Crystal	Space group	System	Theory	Remark	Result
Al2NiPt	-	film, in (110) orientation,, thickness ≈ 8 Å	HSEsol	-	work function 4.94 eV
HfMnSb2	No. 164	-	HSE12	-	theoretical energy gap 0.00 eV
CaBa2B2Se5S	No. 1	-	HSE06	-	mixing enthalpy with respect to C2/m Ba2CaB2S6 and C2/m Ba2CaB2Se6 1.502 meV/atom
CdHg4Zn3S8	P3m1	Al substituting for Zn (site 3 of 3), 1 in 9	r²SCAN	-	substitutional energy 0.11 eV
Al6IrCo	No. 8	-	PBEsol	-	near-Fermi-level density of states (DOS, window half-width ≈ 0.4 eV) 0.584 states/eV per atom; electron spin polarization in an energy window around E_F -21.37 %; max. atomic spin moment m_s 1.133 Bohr magnetons
ordered PtS0.5Se1.5	No. 156	Br_Se (site 1 of 3), x_Br = 8.33%	r2SCAN+rVV10	-	lattice constant a 3.687 Å; lattice parameter c 10.57 Å; mean dopant-site bond length (CN = 3) 2.680 Å; atomic volume change ΔΩ/Ω_0 0.437 %
(1 1 0)-oriented Pb4GeTe5 surface	No. 79	thickness t = 14.2 Å	r²SCAN	-	surface energy γ 0.26 J m-2
Y3AgZn2	P4/mmm	(101) surface, 10.1 Å film	HSE06	doubtful: it includes the strain energy of another functional's geometry	surface energy γ 1.34 J m-2
RuAl2	Fddd	Ag substituting for Ru, 1 in 8	mBEEF	doubtful: it includes the strain energy of another functional's geometry	substitutional energy 3.31 eV
GaCuTi	No. 189	-	OFR2	doubtful: it includes the strain energy of another functional's geometry	ΔH_f -0.31 eV atom⁻¹
Sc3Pd12Sb	P4/mmm	-	PBEsol	-	near-Fermi-level density of states (DOS, window half-width ≈ 0.4 eV) 0.544 states/eV per atom
PtTiTe4	No. 164	Bi_Te (next to 3 Ti), 1 of 16 replaced	r²SCAN	doubtful: it includes the strain energy of another functional's geometry	substitutional energy 1.17 eV